Simulation summary

## TlAg2CdCl8 (P2/m)
r2SCAN+rVV10 results
nearest neighbours (Ag–Cl): 2.53 Å
nearest neighbours (Tl–Cl): 2.59 Å
nearest neighbours (Cd–Cl): 2.62 Å

## Rb2KUO4 (C2/m)
r2SCAN+U results
nearest neighbours (U–O): 2.03 Å
nearest neighbours (K–O): 2.70 Å
nearest neighbours (Rb–O): 2.80 Å

## C8HF7N2 (P32)
r2SCAN+rVV10 results
nearest neighbours (H–N): 1.03 Å
nearest neighbours (C–F): 1.33 Å
nearest neighbours (C–N): 1.33 Å
nearest neighbours (C–C): 1.37 Å

## C11H15NO4 (P21)
r2SCAN+rVV10 results
nearest neighbours (H–O): 1.01 Å
nearest neighbours (H–N): 1.04 Å
nearest neighbours (C–H): 1.08 Å
nearest neighbours (C–O): 1.25 Å
nearest neighbours (C–C): 1.38 Å

## Zn2NCl (I-42d)
DFT (r2SCAN) results
nearest neighbours (Zn–N): 1.90 Å
nearest neighbours (Zn–Cl): 2.63 Å

## AgBi2PtO6 (R3)
DFT (r2SCAN) results
nearest neighbours (Pt–O): 2.00 Å
nearest neighbours (Ag–O): 2.28 Å
nearest neighbours (Bi–O): 2.31 Å

## YPd2Ag (P4/mmm)
DFT (r2SCAN) results
nearest neighbours (Pd–Ag): 2.90 Å
nearest neighbours (Y–Pd): 2.90 Å

## Rb3Ba2RuO6 (C2/m)
DFT (r2SCAN) results
nearest neighbours (Ru–O): 2.02 Å
nearest neighbours (Ba–O): 2.65 Å
nearest neighbours (Rb–O): 2.76 Å

## Gd3ReO8 (P21/c)
DFT (r2SCAN) results
nearest neighbours (Re–O): 1.80 Å
nearest neighbours (Gd–O): 2.21 Å

## Ca2PuRuO6 (P21/c)
r2SCAN+U results
nearest neighbours (Ru–O): 1.97 Å
nearest neighbours (Pu–O): 2.18 Å
nearest neighbours (Ca–O): 2.34 Å

## KFeGe2O6 (C2/c)
r2SCAN+U results
nearest neighbours (Ge–O): 1.73 Å
nearest neighbours (Fe–O): 1.98 Å
nearest neighbours (K–O): 2.65 Å

## Sr2Ag2Al (C2/m)
DFT (r2SCAN) results
nearest neighbours (Ag–Al): 2.67 Å
nearest neighbours (Sr–Ag): 3.27 Å

## YbCo(OH)2Cl2 (Pm)
r2SCAN+U+rVV10 results
nearest neighbours (O–H): 0.96 Å
nearest neighbours (Co–O): 2.01 Å
nearest neighbours (Yb–O): 2.25 Å
nearest neighbours (H–Cl): 2.45 Å

## AgRuCl6 (R-3)
DFT (r2SCAN) results
nearest neighbours (Ru–Cl): 2.32 Å
nearest neighbours (Ag–Cl): 2.67 Å

## Li2InGaO4 (P2/m)
DFT (r2SCAN) results
nearest neighbours (Ga–O): 2.01 Å
nearest neighbours (Li–O): 2.14 Å
nearest neighbours (In–O): 2.15 Å

## Li6MnFe(CO3)2(PO4)2 (Pm)
r2SCAN+U results
nearest neighbours (C–O): 1.27 Å
nearest neighbours (P–O): 1.52 Å
nearest neighbours (Li–O): 1.86 Å
nearest neighbours (Fe–O): 2.03 Å
nearest neighbours (Mn–O): 2.06 Å

## Ca2(CN2)I2 (C2/m)
r2SCAN+rVV10 results
nearest neighbours (C–N): 1.23 Å
nearest neighbours (Ca–N): 2.43 Å
nearest neighbours (Ca–I): 3.15 Å

## Ca2NiIrZn (Imm2)
DFT (r2SCAN) results
nearest neighbours (Ni–Ir): 2.46 Å
nearest neighbours (Ni–Zn): 2.52 Å
nearest neighbours (Ca–Ir): 2.97 Å

## C14H15NO2S (P-1)
r2SCAN+rVV10 results
nearest neighbours (H–N): 1.02 Å
nearest neighbours (C–H): 1.08 Å
nearest neighbours (C–C): 1.39 Å
nearest neighbours (O–S): 1.44 Å

## PbHgGa2I8 (C2/m)
r2SCAN+rVV10 results
nearest neighbours (Ga–I): 2.53 Å
nearest neighbours (Pb–I): 3.26 Å
nearest neighbours (Hg–I): 3.89 Å

## C6H6N2O8U (Pc)
r2SCAN+rVV10 results
nearest neighbours (O–H): 0.98 Å
nearest neighbours (C–H): 1.08 Å
nearest neighbours (C–O): 1.22 Å
nearest neighbours (C–N): 1.33 Å
nearest neighbours (U–O): 1.77 Å

## Ni5Cu2Al (I4/mmm)
DFT (r2SCAN) results
nearest neighbours (Ni–Al): 2.47 Å
nearest neighbours (Ni–Ni): 2.47 Å
nearest neighbours (Ni–Cu): 2.49 Å

## BaMg5 (P6/mmm)
DFT (r2SCAN) results
nearest neighbours (Mg–Mg): 3.12 Å
nearest neighbours (Ba–Mg): 3.65 Å

## LiCO2Br (Pmmn)
r2SCAN+rVV10 results
nearest neighbours (C–O): 1.16 Å
nearest neighbours (Li–O): 2.27 Å
nearest neighbours (Li–Br): 2.62 Å